## gaseous InMe(OMe), name: methoxo(methyl)indium
ωB97X-D3(BJ) results
In Hirshfeld charge: 0.47 e
Hirshfeld charge of the methyl ligand: -0.13 e
total Hirshfeld charge of the OCH₃ ligand: -0.34 e
In Hirshfeld spin population: 0.65
CH3 spin population (Hirshfeld): 0.24
OCH3 group spin population (Hirshfeld): 0.11

## [Ti(C6H11NO4)(OH)2] species in an aqueous medium, distorted octahedral, singlet, ligand bound by 1 alcohol O, 1 alcohol OH, 1 amine N and 1 carboxyl O, protonated at coordinated alcohol O; ligand, in any protonation state: bicinate
B3LYP-D4/C-PCM with no outer waters results
bond length r(O-H) at the H bearing the most positive charge: 0.971 angstrom
zero-point vibrational energy (ZPVE): 547.8 kJ mol⁻¹
titanium coordination number (CN): 6

## removal of one hydrogen atom from an isolated TiH2F molecule to leave TiHF
B2GP-PLYP-D3(BJ)//ωB97X-D3(BJ) results
remark: not checked against measurements
energy required to break the bond at T = 0 K: 2.61 eV

## Si(100)-(2×1), with one Cl on each dimer atom versus methylated amorphous SiO2 (a model of SiOCH), with 2.8 Si-CH3 and 1.4 OH per nm², initial uptake of tricarbonyl(2,3-dimethylbutadiene)ruthenium with no inhibitor, precursor pressure at the surface 10 Pa
transition-state theory on rev-vdW-DF2//r²SCAN+rVV10 (no better than guessing on published processes) results
remark: this method missed its lab check on sticking probabilities; first steps on ideal surfaces, not a film's selectivity; one patch of a glass that a learned potential made; the limits are for a further step that takes 1 s or no time; the slab may have a lower form; this approach missed its lab check on selectivity; uptake on Cl-terminated Si may be too low; uptake on SiOCH may be too low
lower limit of the log10 uptake rate ratio (Cl-terminated Si/SiOCH) at 250 °C: -5.0
lower limit of the log10 uptake rate ratio (Cl-terminated Si/SiOCH) at 350 °C: -3.7
log10 uptake rate ratio (Cl-terminated Si/SiOCH, 250 °C, upper bound): -2.5
log10 uptake rate ratio (Cl-terminated Si/SiOCH, 350 °C, upper bound): -1.3

## the reaction SiClF3* → SiClF2* + F* on Si/Ti-terminated C54-TiSi2(131) (axes a < b < c)
harmonic transition-state theory on optB88-vdW//rev-vdW-DF2 results
remark: the same calculation in rev-vdW-DF2 missed its lab check on barriers; DFT didn't follow the whole path
log10(k_f/s⁻¹) at 200 °C: 9.8
log10(k_f/s⁻¹) at 300 °C: 10.2
log10(k_f/s⁻¹) at 400 °C: 10.5
log10 of the backward rate constant in site⁻¹ s⁻¹ at 300 °C and unit coverages: -5.2
log10 of the reaction probability per gas-surface collision at 300 °C: -0.4

## bixbyite indium oxide in Ia-3, cubic, N_O, ground-state configuration in each charge state
DD-r²SCAN results
remark: not checked against measurements
relaxation volume in charge state 0: 2.6 Å3

## added fluorine atom in amorphous WN, in one cell, at the highest saddle of the easiest endless path, with nearby atoms W 1.94, N 2.13, W 2.35 Å away, without zero-point energy
r²SCAN results
remark: not checked against measurements; for H in metallic glasses such barriers are mostly above the measured ones; a learned potential made the glass
per-atom permeation barrier relative to gaseous F2: -0.22 eV
diffusion activation energy E_D: 2.63 eV

## single gas-phase pair of neutral Ag and Hf atoms, lowest state found, E(AB) − E(A) − E(B)
scalar-relativistic LDA results
remark: not checked against measurements; lacks spin-orbit coupling, which matters here
energy relative to the separated atoms at R = 1.1 Å: 145.7 eV
energy relative to the separated atoms at R = 1.2 Å: 91.73 eV
energy relative to the separated atoms at R = 1.3 Å: 57.88 eV
energy relative to the separated atoms at R = 1.4 Å: 36.35 eV
energy relative to the separated atoms at R = 1.5 Å: 22.64 eV
energy relative to the separated atoms at R = 1.6 Å: 13.87 eV

## the aqueous conversion of [Ru(HO2)(OH)4(H2O)]⁻ (octahedral, triplet, ligand bound by 1 O, protonated at O) to [Ru(HO2)(OH)4]⁻ (trigonal bipyramidal, singlet, ligand bound by 1 O, protonated at O), balanced by liquid water; ligand, in any protonation state: peroxide
r²SCAN-D4/SMD//B3LYP-D4 with no outer waters results
remark: not checked against measurements
standard-state Gibbs free energy change (25 °C): 16.5 kJ mol⁻¹

## H2S adsorbate on TiN(111) with a mixed O/O-H termination (2:1) that completely fills the next-layer N sites, 1.08 intact molecules per nm²
r²SCAN+rVV10 results
remark: an idealized termination
E_def(surface): 0.03 eV
adsorbate deformation energy: 0.01 eV
interaction energy between the deformed adsorbate and the deformed surface: -0.54 eV
nonlocal dispersion component of E_ads: -0.15 eV
ZPE change on adsorption: 0.06 eV
highest harmonic wavenumber of the adsorbate: 2604 cm-1

## atomic H adsorbed on Co(0001), with a full layer of H in fcc hollows, coverage 1.19 per nm²
vdW-DF2 results
shortest bond length between an H atom of the adsorbate and an Co atom of the surface: 1.75 angstrom

## one Ru adatom on free-standing graphene with a H-saturated four-atom hole (one C and its three neighbours removed), one H per each of 6 edge atoms
HSE06+rVV10 on r²SCAN+rVV10 geometries results
remark: the same calculation in r2SCAN+rVV10 missed its lab check; a lower state that displaces an atom of the sheet isn't counted
binding energy at the most stable site, relative to the free atom (positive = bound): 2.56 eV
ΔE_min (ref. adatom on pristine sheet): -1.20 eV

## a free-standing (010) film of 2 cation layers cut from monoclinic (P21/c) Hf0.5Zr0.5O2, Hf and Zr in alternate planes, bare
r²SCAN+rVV10 results
remark: not checked against measurements; it may have no barrier to the lower form; only metastable; the k-mesh can miss a band edge
E_EA from the bulk CB edge on the high-vacuum-level side of the film: 3.44 eV
E_vac − E_CBM(bulk) at the face with the lower vacuum level: 3.19 eV

## titanium diboride (TiB2) in P6/mmm, hexagonal, Ru_B, chemical potentials bounded by the elemental phases or spontaneous vacancy formation, competing compounds not considered
optB86b-vdW on r²SCAN geometries results
remark: not checked against measurements; may not be converged with the cell's size
heat of solution of bulk ruthenium at the Ti-rich limit: 5.69 eV
heat of solution of bulk ruthenium at the B-rich limit: 7.34 eV

## the Σ59 (553)[1-10] symmetric tilt grain boundary in bcc W
r²SCAN results
nearest-neighbor W-W distance (shortest): 2.45 angstrom

## P-doped Si3Ge (P-4m2, 2.08% of Si sites substituted, 7.5×10²⁰ cm⁻³), ordered alloy, periodic array of neutral dopants, site beside 4 Si, at the undoped r2SCAN lattice, site symmetry -42m, no spin-orbit coupling
HSE06 on r²SCAN geometries results
remark: not checked against measurements; another form is close in energy, and other methods may prefer it
dopant-induced VB edge shift (host-core reference): -0.054 eV
spectral weight P_Km(k) of the valence band edge state: 99 %
P contribution to the valence band maximum: 1.3 %
conduction-band shift ΔE_c relative to the undoped crystal, aligned at the host cores: -0.054 eV
spectral weight retained by the conduction band edge: 100 %
fraction of the conduction band edge state on phosphorus: 1.1 %